First-principles data

r2SCAN gives ZrFeIrAl (F-43m) a C11 of 357 GPa, a C12 of 130 GPa and a C44 of 120 GPa.

r2SCAN+U gives Li2MnBr4 (Cmmm) a C44 of 15.5 GPa, a C55 of 10.1 GPa and a C66 of 14.8 GPa.

r2SCAN predicts that Nb5Ru10ZnB4 (P4/m) has a C16 of -4.0 GPa.

r2SCAN+rVV10 predicts that Sr2Pt2Sb (C2/c) has a C44 of 33.8 GPa, a C55 of 39.6 GPa, a C66 of 35.5 GPa, a C15 of -7.1 GPa, a C25 of 3.9 GPa and a C35 of -8.2 GPa.